Simulation summary

[r2SCAN] RhSi (Pnma, #62), migration of the I interstitial, at the energy minimum I displaces one Si atom and sits on its lattice site (remark: not checked against measurements; the lowest interstitial has a host atom off its site, which may take a high barrier to reach; the small cell strains the interstitial, raising its energy; the small cell strains the saddle, raising its energy; a lower path may have been missed): classical (100) in-plane migration barrier (no ZPE) = 3.02 eV, (100) in-plane migration barrier with zero-point correction = 3.01 eV